| compound | symmetry | method | remark | highest Γ-point phonon frequency [1/cm] |
|---|---|---|---|---|
| monoclinic YGaAl2N4 | C2/m, monoclinic | PBEsol | without LO-TO splitting | 702 |